Computed values

## bare W(110), reaction Ru(EtCp)2 → C14H17Ru* + H* (by C-H scission; Ru(EtCp)2 = bis(ethylcyclopentadienyl)ruthenium) at a full inhibitor layer of 3-hexyne (bound by hexyne → C6H9* + ½ H2; 3.4 per nm²), 1.48 nm² cell
r2SCAN+rVV10 results
remark: an unconfirmed saddle
partial charge of the reacting C atom at the transition state from Bader analysis: -0.23 e
partial charge of the reacting H atom at the transition state from Bader analysis: -0.17 e

## amorphous SiO2 with 4.1 OH per nm², reaction [C3H8Si]H* + RuO4 → [C3H8Si]ORuO2(OH)* at a full inhibitor layer of (dimethylamino)trimethylsilane (bound by SiMe3(NMe2) + H* → SiC3H9* + C2H7N; 2.8 per nm²), less one molecule per cell,, 1.45 nm² cell
r2SCAN+rVV10 results
remark: one patch of a glass that a learned potential made; the slab has a lower form
partial charge of the reacting C atom at the transition state from Bader analysis: -0.74 e
partial charge of the reacting H atom at the transition state from Bader analysis: 0.40 e